Computed values

[HSE06 on r2SCAN geometries] amorphous InGaZnO4, Ga atom (bonded to 4 O; 3.52 Å from the defect) at interstitial H (charge +1; as a hydroxyl; nearest metals Zn at 2.5 Å, Ga at 2.5 Å, In at 2.6 Å, In at 3.4 Å and In at 3.4 Å) (remark: such values missed their lab check; a learned potential made the glass): NQCC C_Q for Ga-71 = -11.9 MHz